crystal  system  method  remark  outward kinetic energy left to the HCl once it has escaped (estimated after a recoil of 0.4014 eV) [eV]
HCl-modified a-HfO2 (10.0 HCl per nm² added to the bare surface)  recoil ejection of HCl from the surface, kick along the outward normal to the group HCl as a whole, which has no covalent bonds to the surface and whose Cl lies 1.31 Å below the highest atom, 1.19 nm² cell at 0 K  r²SCAN molecular dynamics  not checked against measurements; may be off, as the trajectory didn't conserve energy well; a learned potential made the glass  0.01